Computed values

crystal	symmetry	functional	wire-grid extinction ratio at 193 nm [dB]	wire-grid transmittance at 193 nm [%]
monoclinic Na₂S₃Sn	C2/m, no. 12	Meep, on r2SCAN with the gap of HSE06	30.5	26
orthorhombic manganese metavanadate	Pbcn, no. 60	Meep, on r2SCAN+U with the gap of HSE06	30.0	28